LAK on r²SCAN+rVV10 geometries run on Re-substituted 2H-MoSe2 (P63/mmc, 3.12% of Mo replaced, N_Re = 5.0×10²⁰ cm⁻³), layered bulk, periodic dopants (q = 0), undoped r2SCAN+rVV10 cell, w/o SOC (remark: not checked against measurements; the mass is rough, as the band is strongly mixed) finished: doped-to-undoped band velocity ratio at the Fermi surface, corrected for supercell band folding = 0.98
vdW-DF2 run on O3 on clean W(110), coverage 0.88 per nm², reacted: split into 3 × O (on W), 2 O-O bonds opened finished: shortest bond from adsorbate O to surface W = 2.08 Å
r²SCAN+rVV10 run on free-standing 1T-ZrS2 monolayer with O at the S site (remark: a lower bound, as the guest's own compounds aren't counted; not checked against measurements) finished: formation energy of the neutral defect under Zr-rich conditions, with μ_O referenced to O2 gas = -5.07 eV, formation energy of the neutral defect under S-rich conditions, with μ_O referenced to O2 gas = -2.47 eV
PBE0-D3(BJ)//ωB97X-D3(BJ) run on the gas-phase ion-pair formation e⁻ + CF2BrCF2Br → CF2Br⁺ + CF2Br⁻ + e⁻, parent molecule: 1,2-dibromotetrafluoroethane (remark: not checked against measurements) finished: thermochemical threshold E_th(0 K) = 9.84 eV